crystal & system & method & remark & result \\
\hline
the aqueous equilibrium [SiO(OH)3]⁻ + C2H2O4 ⇌ [Si(C2O4)(OH)3]⁻ + H2O & ligand, in any protonation state: oxalate & r2SCAN-D4/SMD//B3LYP-D4 with no outer waters & not checked against measurements, and ωB97M-V/SMD's mean absolute error on binding constants is 8.1 log units & log K at 25 °C 12.2 \\
aqueous equilibrium [WO3(OH)]⁻ + HF + H2O ⇌ [WO2F(OH)2(H2O)]⁻ & - & ωB97M-V/SMD//B3LYP-D4 with no outer waters & not checked against measurements, and ωB97M-V/SMD's mean absolute error on binding constants is 8.1 log units & log K at 25 °C 5.6; Δ$_r$G° at 25 °C -32.1 kJ/mol \\
reaction [Ti(OH)$_4$(H$_2$O)$_2$] + C$_3$H$_6$O$_3$ ⇌ [Ti(C$_3$H$_4$O$_3$)(OH)$_2$(H$_2$O)$_2$] + 2 H$_2$O in aqueous solution & ligand, in any protonation state: L-lactate & PBE0-D3(BJ)/SMD//B3LYP-D4 with no outer waters & not checked against measurements, and ωB97M-V/SMD's mean absolute error on binding constants is 8.1 log units & log K at 25 °C 9.5 \\
reaction of [MoO$_4$]²⁻ with C$_2$H$_6$O$_2$ in water to give [MoO$_3$(C$_2$H$_4$O$_2$)]²⁻ and H$_2$O & ligand, in any protonation state: ethylene glycol & r2SCAN-D4/SMD//B3LYP-D4 with no outer waters & not checked against measurements, and ωB97M-V/SMD's mean absolute error on binding constants is 8.1 log units & log K at 25 °C -5.6 \\
aqueous equilibrium [Sb(OH)3] + HSO4⁻ + H⁺ ⇌ [Sb(SO4)(OH)(H2O)2] & ligand, in any protonation state: sulfate & ωB97M-V/SMD//B3LYP-D4 with no outer waters and a literature proton hydration energy & not checked against measurements, and ωB97M-V/SMD's mean absolute error on binding constants is 8.1 log units & log K at 25 °C -5.0; Δ$_r$G° at 25 °C 28.3 kJ/mol \\
equilibrium in water between reactants [TeOF(OH)$_4$]⁻ + HF and products [TeOF$_2$(OH)$_3$]⁻ + H$_2$O & - & ωB97M-V/SMD//B3LYP-D4 with no outer waters & not checked against measurements, and ωB97M-V/SMD's mean absolute error on binding constants is 8.1 log units & log K at 25 °C 4.9; Δ$_r$G° at 25 °C -27.9 kJ/mol \\
ligand exchange reaction [TiOCl$_2$(OH)$_2$]²⁻ + Cl⁻ + H⁺ → [TiOCl$_3$(OH)]²⁻ + H$_2$O in water & - & DLPNO-CCSD(T)/CBS//B3LYP-D4 plus ωB97M-V/SMD solvation with no outer waters and a literature proton hydration energy & not checked against measurements, and ωB97M-V/SMD's mean absolute error on binding constants is 8.1 log units & log K at 25 °C 12.8 \\
conversion of [Sn(OH)$_4$(H$_2$O)$_2$] to [Sn(NH$_2$OH)(OH)$_4$(H$_2$O)] in water with uptake of NH$_2$OH and release of H$_2$O & ligand, in any protonation state: hydroxylamine & r2SCAN-D4/SMD//B3LYP-D4 with 12 explicit outer waters & not checked against measurements, and ωB97M-V/SMD's mean absolute error on binding constants is 1.8 log units & log K at 25 °C 0.0 \\
the aqueous equilibrium [Ti(OH)4(H2O)2] + C2H2O4 ⇌ [Ti(C2O4)(OH)2(H2O)2] + 2 H2O & ligand, in any protonation state: oxalate & r2SCAN-D4/SMD//B3LYP-D4 with 12 explicit outer waters & not checked against measurements, and ωB97M-V/SMD's mean absolute error on binding constants is 1.8 log units & log K at 25 °C 11.4 \\
the aqueous equilibrium [Zr(OH)2(H2O)6]²⁺ + Cl⁻ + H⁺ ⇌ [ZrCl(OH)(H2O)6]²⁺ + H2O & - & PBE0-D3(BJ)/SMD//B3LYP-D4 with 12 explicit outer waters & not checked against measurements, and ωB97M-V/SMD's mean absolute error on binding constants is 1.8 log units & log K at 25 °C -0.8 \\
reaction [Ti(OH)$_4$(H$_2$O)$_2$] + C$_2$H$_5$NO$_2$ ⇌ [Ti(C$_2$H$_4$NO$_2$)(OH)$_3$(H$_2$O)] + 2 H$_2$O in aqueous solution & ligand, in any protonation state: glycinate & DLPNO-CCSD(T)/CBS//B3LYP-D4 plus ωB97M-V/SMD solvation with no outer waters & not checked against measurements, and ωB97M-V/SMD's mean absolute error on binding constants is 8.1 log units & log K at 25 °C 9.7 \\
the aqueous equilibrium [MoO3(OH)]⁻ + Cl⁻ + H⁺ ⇌ [MoO3Cl]⁻ + H2O & - & r2SCAN-D4/SMD//B3LYP-D4 with 12 explicit outer waters & not checked against measurements, and ωB97M-V/SMD's mean absolute error on binding constants is 1.8 log units & log K at 25 °C -6.7 \\
equilibrium in water between reactants [MoOF$_3$(OH)(H$_2$O)]⁻ + HF and products [MoOF$_4$(H$_2$O)]⁻ + H$_2$O & - & ωB97M-V/SMD//B3LYP-D4 with 12 explicit outer waters & not checked against measurements, and ωB97M-V/SMD's mean absolute error on binding constants is 1.8 log units & log K at 25 °C 5.2; Δ$_r$G° at 25 °C -29.6 kJ/mol \\
addition of H⁺ and Cl⁻ to neutral [TaCl(OH)$_4$(H$_2$O)] in water to form [TaCl$_2$(OH)$_3$(H$_2$O)] with elimination of H$_2$O & - & ωB97M-V/SMD//B3LYP-D4 with no outer waters and a literature proton hydration energy & not checked against measurements, and ωB97M-V/SMD's mean absolute error on binding constants is 8.1 log units & log K at 25 °C 2.3; Δ$_r$G° at 25 °C -13.1 kJ/mol \\
conversion of [MoO(OH)$_3$(H$_2$O)] to [MoO(NH$_2$OH)(OH)$_3$] in water with uptake of NH$_2$OH and release of H$_2$O & ligand, in any protonation state: hydroxylamine & PBE0-D3(BJ)/SMD//B3LYP-D4 with 12 explicit outer waters & not checked against measurements, and ωB97M-V/SMD's mean absolute error on binding constants is 1.8 log units & log K at 25 °C 3.7 \\
conversion of [Ta(C$_6$H$_4$O$_2$)(OH)$_3$(H$_2$O)] to [Ta(C$_6$H$_4$O$_2$)$_2$(OH)(H$_2$O)$_2$] in water with uptake of C$_6$H$_6$O$_2$ and release of H$_2$O & ligand, in any protonation state: catecholate & PBE0-D3(BJ)/SMD//B3LYP-D4 with 12 explicit outer waters & not checked against measurements, and ωB97M-V/SMD's mean absolute error on binding constants is 1.8 log units & log K at 25 °C 2.4 \\
the aqueous equilibrium [Hf(OH)4(H2O)2] + Cl⁻ + H⁺ ⇌ [HfCl(OH)3(H2O)2] + H2O & - & ωB97M-V/SMD//B3LYP-D4 with no outer waters and a literature proton hydration energy & not checked against measurements, and ωB97M-V/SMD's mean absolute error on binding constants is 8.1 log units & log K at 25 °C 9.2; Δ$_r$G° at 25 °C -52.8 kJ/mol \\
formation of [Zr(C$_4$H$_4$O$_6$)(H$_2$O)$_6$]²⁺ from [Zr(OH)$_2$(H$_2$O)$_6$]²⁺ and C$_4$H$_6$O$_6$ with release of 2 H$_2$O in aqueous solution & ligand, in any protonation state: L-tartrate & ωB97M-V/SMD//B3LYP-D4 with 12 explicit outer waters & not checked against measurements, and ωB97M-V/SMD's mean absolute error on binding constants is 1.8 log units & log K at 25 °C 8.8; Δ$_r$G° at 25 °C -50.0 kJ/mol \\
aqueous equilibrium [MoO(OH)4]⁻ + Cl⁻ + H⁺ ⇌ [MoOCl(OH)3(H2O)]⁻ & - & PBE0-D3(BJ)/SMD//B3LYP-D4 with 12 explicit outer waters & not checked against measurements, and ωB97M-V/SMD's mean absolute error on binding constants is 1.8 log units & log K at 25 °C -0.4 \\
equilibrium in water between reactants [VO$_2$(H$_2$O)$_4$]⁺ + HF and products [VOF(OH)(H$_2$O)$_3$]⁺ + H$_2$O & - & r2SCAN-D4/SMD//B3LYP-D4 with 12 explicit outer waters & not checked against measurements, and ωB97M-V/SMD's mean absolute error on binding constants is 1.8 log units & log K at 25 °C 0.9 \\
reaction [Ti(OH)$_4$(H$_2$O)$_2$] + C$_2$H$_4$O$_3$ ⇌ [Ti(C$_2$H$_3$O$_3$)(OH)$_3$(H$_2$O)] + 2 H$_2$O in aqueous solution & ligand, in any protonation state: glycolate & PBE0-D3(BJ)/SMD//B3LYP-D4 with 12 explicit outer waters & not checked against measurements, and ωB97M-V/SMD's mean absolute error on binding constants is 1.8 log units & log K at 25 °C 12.1 \\
reaction [Hf(OH)$_4$(H$_2$O)$_2$] + H$_2$PO$_2$⁻ + H⁺ ⇌ [Hf(H$_2$PO$_2$)(OH)$_3$(H$_2$O)$_2$] + H$_2$O in aqueous solution & ligand, in any protonation state: hypophosphite & r2SCAN-D4/SMD//B3LYP-D4 with 12 explicit outer waters & not checked against measurements, and ωB97M-V/SMD's mean absolute error on binding constants is 1.8 log units & log K at 25 °C 5.8 \\
conversion of [MoF$_3$(OH)(H$_2$O)$_2$] to [MoF$_4$(H$_2$O)$_2$] in water with uptake of HF and release of H$_2$O & - & ωB97M-V/SMD//B3LYP-D4 with no outer waters & not checked against measurements, and ωB97M-V/SMD's mean absolute error on binding constants is 8.1 log units; a structure keeps a stray imaginary mode & log K at 25 °C 4.2; Δ$_r$G° at 25 °C -24.0 kJ/mol \\
equilibrium in water between reactants [SiO(OH)$_3$]⁻ + C$_2$H$_4$O$_3$ and products [Si(C$_2$H$_2$O$_3$)(OH)$_3$]⁻ + H$_2$O & ligand, in any protonation state: glycolate & r2SCAN-D4/SMD//B3LYP-D4 with no outer waters & not checked against measurements, and ωB97M-V/SMD's mean absolute error on binding constants is 8.1 log units & log K at 25 °C 9.7 \\
equilibrium in water between reactants [VO$_2$(OH)$_2$]⁻ + C$_2$H$_2$O$_4$ and products [VO$_2$(C$_2$O$_4$)(H$_2$O)]⁻ + H$_2$O & ligand, in any protonation state: oxalate & r2SCAN-D4/SMD//B3LYP-D4 with no outer waters & not checked against measurements, and ωB97M-V/SMD's mean absolute error on binding constants is 8.1 log units & log K at 25 °C 7.4 \\
reaction [Ti(OH)$_4$(H$_2$O)$_2$] + C$_6$H$_9$NO$_6$ ⇌ [Ti(C$_6$H$_6$NO$_6$)(OH)(H$_2$O)] + 4 H$_2$O in aqueous solution & ligand, in any protonation state: nitrilotriacetate & PBE0-D3(BJ)/SMD//B3LYP-D4 with 12 explicit outer waters & not checked against measurements, and ωB97M-V/SMD's mean absolute error on binding constants is 1.8 log units; a structure keeps a stray imaginary mode & log K at 25 °C 17.7 \\
aqueous-phase addition reaction [WO$_3$(O$_2$)]²⁻ + H$_2$O$_2$ → [WO(O$_2$)$_2$(OH)$_2$]²⁻ & ligand, in any protonation state: peroxide & ωB97M-V/SMD//B3LYP-D4 with no outer waters & not checked against measurements, and ωB97M-V/SMD's mean absolute error on binding constants is 8.1 log units & log K at 25 °C 2.9; Δ$_r$G° at 25 °C -16.8 kJ/mol \\
equilibrium in water between reactants [TaO(OH)$_4$(H$_2$O)]⁻ + H$_3$PO$_4$ and products [Ta(HPO$_4$)(OH)$_4$(H$_2$O)]⁻ + H$_2$O & ligand, in any protonation state: phosphate & ωB97M-V/SMD//B3LYP-D4 with 12 explicit outer waters plus a DLPNO-CCSD(T) correction found without them & not checked against measurements, and ωB97M-V/SMD's mean absolute error on binding constants is 1.8 log units & log K at 25 °C 3.3 \\
the aqueous equilibrium [Si(H2SiO4)(OH)3]⁻ + H4SiO4 ⇌ [Si(H2SiO4)(H3SiO4)(OH)2]⁻ + H2O & ligand, in any protonation state: silicate & r2SCAN-D4/SMD//B3LYP-D4 with 12 explicit outer waters & not checked against measurements, and ωB97M-V/SMD's mean absolute error on binding constants is 1.8 log units & log K at 25 °C 2.9 \\
reaction [VO(OH)$_3$] + C$_2$H$_4$O$_2$ ⇌ [VO(C$_2$H$_3$O$_2$)(OH)$_2$(H$_2$O)] in aqueous solution & ligand, in any protonation state: acetate & r2SCAN-D4/SMD//B3LYP-D4 with no outer waters & not checked against measurements, and ωB97M-V/SMD's mean absolute error on binding constants is 8.1 log units & log K at 25 °C -2.6 \\
equilibrium in water between reactants [TeOF$_4$(OH)]⁻ + HF and products [TeOF$_5$]⁻ + H$_2$O & - & ωB97M-V/SMD//B3LYP-D4 with 12 explicit outer waters plus a DLPNO-CCSD(T) correction found without them & not checked against measurements, and ωB97M-V/SMD's mean absolute error on binding constants is 1.8 log units & log K at 25 °C -4.3 \\
reaction [B(OH)$_3$] + C$_4$H$_6$O$_6$ ⇌ [B(C$_4$H$_4$O$_6$)(OH)] + 2 H$_2$O in aqueous solution & ligand, in any protonation state: L-tartrate & r2SCAN-D4/SMD//B3LYP-D4 with 12 explicit outer waters & not checked against measurements, and ωB97M-V/SMD's mean absolute error on binding constants is 1.8 log units & log K at 25 °C -2.2 \\